DFT (r2SCAN) predicts that Ca2Cu4GeAs3 in P-4m2 has an a of 4.095 Å and a lattice parameter c of 10.38 Å.
DFT (r2SCAN) gives monoclinic Co4Si5 in P21/m an a of 5.534 Å, a b of 3.377 Å and a lattice parameter c of 11.61 Å.
DFT (r2SCAN) predicts that rhombohedral SnGeSeTe in R3m has an a of 4.206 Å and a lattice parameter c of 22.06 Å.
DFT (r2SCAN) gives monoclinic Cu2LaMgSi2 in C2/m an a of 7.178 Å, a b of 4.144 Å and a lattice parameter c of 7.162 Å.